Calculated properties

At the PET-OMat-S (machine-learned potential) level, ordered CsBa0.25Sr0.75Bi [I-42m, no. 121] (+1.6% biaxial strain in (001), no Poisson relaxation) shows an energy relative to the unstrained cell of 2.204 meV/atom and a mean in-plane stress, positive in tension of 0.399 GPa.
According to optPBE-vdW, TiSn3S3Se5 [P3m1] (+0.8% uniaxial strain along [1-100]) has an energy relative to the unstrained cell of 0.261 meV/atom and a uniaxial stress, positive in tension of 0.708 GPa.
At the Stillinger-Weber (force field) level, cubic ZnTe (ε = +2.4% along [110], all other strain components zero) shows an energy relative to the unstrained cell of 4.199 meV/atom and a uniaxial stress, positive in tension of 2.016 GPa.
At the DFT-PBEsol level, AlBN2 [Pmc21, no. 26] (under biaxial strain of -2.4% in the (100) plane) shows an energy relative to the unstrained cell of 19.98 meV/atom and a mean in-plane stress, positive in tension of -16.74 GPa.
According to r²SCAN+D3(BJ)-ATM, CsSbCl6 [R-3] (+2.4% biaxial strain in the (0001) plane, other dimensions held) has an energy relative to the unstrained cell of 2.775 meV/atom and a mean in-plane stress, positive in tension of 0.556 GPa.
At the MACE-MPA-0 (machine-learned potential) level, Sr2ScNbO6 [C2/m, no. 12] (shear strain of +2.4% between the [001] and [010] directions) shows an energy relative to the unstrained cell of 1.372 meV/atom and a shear stress of 1.367 GPa.
According to DFT-r2SCAN, Sr2PtAl [R3m] (+2% uniaxial strain along [11-20]) (remark: doubtful) has an energy relative to the unstrained cell of 1.457 meV/atom.
At the DFT-r2SCAN level, ordered Cd0.2Mg0.8O [I-4m2, no. 119] (shear strain of +4.5% between the [001] and [100] directions) shows an energy relative to the unstrained cell of 4.867 meV/atom and a shear stress of 2.755 GPa.